DFT results

Crystal	System	Theory	Remark	Result
H interstitial in amorphous In-Ga-Zn-O (In:Ga:Zn = 2:1:3)	162-atom sample no. 2, Fermi level at the conduction band minimum, against ½H2	r2SCAN	a learned potential made the glass; not checked against measurements; includes a lasting rearrangement of the glass	formation energy of a hydroxyl with two nearby trapped electrons at the most stable site in charge state -1 0.16 eV
O-site vacancy in 2:1 In:Ga amorphous oxide (cation atomic ratio)	180-atom sample no. 2, Fermi level at the conduction band minimum, against ½O2	HSE06	a learned potential made the glass; not checked against measurements	min. E_f over sites (charge state +2) 1.66 eV; min. E_f over sites (charge state 0) 2.66 eV
H at an interstitial site in low-density amorphous InGaZnO₄, ρ = 4.75 g cm⁻³	168-atom sample no. 8, Fermi level at the conduction band minimum, against ½H2	HISS	a learned potential made the glass; not checked against measurements; includes a lasting rearrangement of the glass	formation energy of a hydroxyl with two nearby trapped electrons at the most stable site in charge state -1 -0.85 eV
O-site vacancy in 1:1 Ga:Zn amorphous oxide (cation atomic ratio)	162-atom sample no. 8, Fermi level at the conduction band minimum, against ½O2	HSE06	a learned potential made the glass; not checked against measurements	min. E_f over sites (charge state +2) 2.67 eV; min. E_f over sites (charge state 0) 2.98 eV
interstitial H in amorphous In-Ga oxide (In:Ga = 3:1)	180-atom sample no. 5, Fermi level at the conduction band minimum, against ½H2	HSE06	a learned potential made the glass; not checked against measurements	min. E_f over sites (charge state +1) -1.45 eV; energy of formation at the most favourable site (charge -1, only the hydride included at -1) 1.07 eV; formation energy of a hydroxyl with two nearby trapped electrons at the most stable site in charge state -1 0.20 eV
interstitial hydrogen in amorphous indium gallium oxide (In:Ga = 1:2)	180-atom sample no. 1, Fermi level at the conduction band minimum, against ½H2	r2SCAN	a learned potential made the glass; not checked against measurements; includes a lasting rearrangement of the glass	formation energy of a hydroxyl with two nearby trapped electrons at the most stable site in charge state -1 0.10 eV
O vacancy in amorphous In–Ga–Zn–O with a cation ratio In:Ga:Zn of 1:4:1	174-atom sample no. 1, Fermi level at the conduction band minimum, against ½O2	HSE06	a learned potential made the glass; not checked against measurements; corrected for the glass's own relaxation	min. E_f over sites (charge state 0) 2.77 eV
interstitial hydrogen in amorphous indium zinc oxide (In:Zn = 1:2)	156-atom sample no. 5, Fermi level at the conduction band minimum, against ½H2	r2SCAN	a learned potential made the glass; not checked against measurements; the trap may ionise in a larger cell; includes a lasting rearrangement of the glass	formation energy of a hydroxyl with two nearby trapped electrons at the most stable site in charge state -1 0.47 eV
interstitial H in amorphous Ga-Zn oxide (Ga:Zn = 1:5)	150-atom sample no. 7, Fermi level at the conduction band minimum, against ½H2	DD-PBE0	a learned potential made the glass; not checked against measurements; includes a lasting rearrangement of the glass	formation energy of a hydroxyl with two nearby trapped electrons at the most stable site in charge state -1 -0.51 eV
interstitial H in amorphous In-Ga-Zn oxide (In:Ga:Zn = 4:1:1)	174-atom sample no. 4, Fermi level at the conduction band minimum, against ½H2	DD-PBE0	a learned potential made the glass; not checked against measurements	min. E_f over sites (charge state +1) -1.25 eV; energy of formation at the most favourable site (charge -1, only the hydride included at -1) 0.39 eV
O-site vacancy in 1:1 In:Zn amorphous oxide (cation atomic ratio)	mean over samples, Fermi level at the conduction band minimum, against ½O2	r2SCAN	a learned potential made the glass; not checked against measurements	min. E_f over sites (charge state +2) 1.45 eV; min. E_f over sites (charge state 0) 2.54 eV
interstitial H in amorphous In-Ga-Zn oxide (In:Ga:Zn = 2:1:2)	161-atom sample no. 1, Fermi level at the conduction band minimum, against ½H2	DD-PBE0	a learned potential made the glass; not checked against measurements	min. E_f over sites (charge state +1) -0.71 eV; energy of formation at the most favourable site (charge -1, only the hydride included at -1) 0.73 eV
interstitial hydrogen in amorphous indium zinc oxide (In:Zn = 2:1)	168-atom sample no. 7, Fermi level at the conduction band minimum, against ½H2	r2SCAN	a learned potential made the glass; not checked against measurements	min. E_f over sites (charge state +1) -1.61 eV; energy of formation at the most favourable site (charge -1, only the hydride included at -1) 1.07 eV
interstitial H in amorphous In-Ga-Zn oxide (In:Ga:Zn = 1:1:4)	156-atom sample no. 4, Fermi level at the conduction band minimum, against ½H2	HSE06 (relaxed in HSE06)	a learned potential made the glass; not checked against measurements	min. E_f over sites (charge state +1) -0.83 eV; energy of formation at the most favourable site (charge -1, only the hydride included at -1) 0.13 eV
O-site vacancy in 5:1 Ga:Zn amorphous oxide (cation atomic ratio)	174-atom sample no. 5, Fermi level at the conduction band minimum, against ½O2	HISS	a learned potential made the glass; not checked against measurements	min. E_f over sites (charge state +2) 4.30 eV; min. E_f over sites (charge state 0) 2.89 eV
O-site vacancy in 1:2 Ga:Zn amorphous oxide (cation atomic ratio)	mean over samples, Fermi level at the conduction band minimum, against ½O2	HISS	a learned potential made the glass; not checked against measurements	min. E_f over sites (charge state +2) 4.03 eV; min. E_f over sites (charge state 0) 3.20 eV